Simulation summary

Crystal  Symmetry  Case  Method  Result
GaGeSiAs  R3m  -  HSE  calculated band gap 1.39 eV
B₂C₆Sr  #42  -  r²SCAN  net magnetic moment 0.00 μB per atom
LaNiGa2  Cmcm  -  r²SCAN  net magnetic moment 0.00 μB per atom
Br₂ClCuLi₂  #36  -  r2SCAN+rVV10  net magnetic moment 0.00 μB per atom
F₆Ga₂Si  #225  -  r2SCAN+rVV10  net magnetic moment 0.00 μB per atom
FrUTaO6  Pnma  temperature: 300, mass of: Fr, mass: 133.0  Boltzmann equation in r2SCAN, with Fr's mass set to 133  share of the lattice thermal conductivity that is tunnelling between modes at 300 K by the Boltzmann equation in r2SCAN, with one element's mass changed 28 %; share of the heat-carrying phonons' scattering that is by four-phonon collisions at 300 K by the Boltzmann equation in r2SCAN, with one element's mass changed 13 %; free path beyond which half of the heat is carried at 300 K by the Boltzmann equation in r2SCAN, with one element's mass changed 6.0 nm
NNa₂O₂V  #33  -  r2SCAN+rVV10  calculated band gap 2.94 eV
AgBe₂Te₄Tl  #82  -  HSE  calculated band gap 0.71 eV
In₂Rh₃Se₂  #166  -  r²SCAN  density 8.80 g/cm³; energy above competing phases 7 meV/atom; cohesive energy 4.26 eV/atom; states at Fermi level 0.48 per eV per atom
Ga₂Hg₃Mg₆  #72  -  r²SCAN  volume 20.7 Å³ per atom
AlAu₂Cu  #225  -  r²SCAN  formation energy -0.26 eV per atom
Cu₂LaMg  #194  -  r²SCAN  volume 20.9 Å³ per atom